Calculated properties

reaction CF3COF(g) → CF3CO(g) + F(g), parent molecule: trifluoroacetyl fluoride | CCSD(T)//ωB97X-D3(BJ) (remark: not checked against measurements) | BDE(0 K): 5.05 eV
the gas-phase dissociation SF3Cl → SF3 + Cl | CCSD(T)//ωB97X-D3(BJ) (remark: not checked against measurements) | BDE(0 K): 2.38 eV
the gas-phase dissociation Co(allyl)(CO)3 → Co(allyl)(CO)2 + CO | B2GP-PLYP-D3(BJ)//ωB97X-D3(BJ) (remark: not checked against measurements) | BDE(0 K): 1.61 eV
gas-phase dissociation RuCp(dmpd) → RuCp + dmpd, dmpd: 2,4-dimethylpentadienyl | B2GP-PLYP-D3(BJ)//ωB97X-D3(BJ) (remark: not checked against measurements; spin-contaminated) | BDE(0 K): 5.67 eV
gas-phase dissociation BMe(OEt) → BMe + OEt | r²SCAN-D4//ωB97X-D3(BJ) (remark: not checked against measurements; a structure keeps a stray imaginary mode) | BDE(0 K): 4.85 eV
reaction CuClBr(g) → CuBr(g) + Cl(g) | CCSD(T)//ωB97X-D3(BJ) (remark: not checked against measurements) | BDE(0 K): 2.46 eV
reaction WHCl3(g) → WHCl2(g) + Cl(g) | B2GP-PLYP-D3(BJ)//ωB97X-D3(BJ) (remark: not checked against measurements) | BDE(0 K): 4.36 eV
reaction AsHI(g) → AsI(g) + H(g) | B2GP-PLYP-D3(BJ)//ωB97X-D3(BJ) (remark: not checked against measurements) | BDE(0 K): 2.66 eV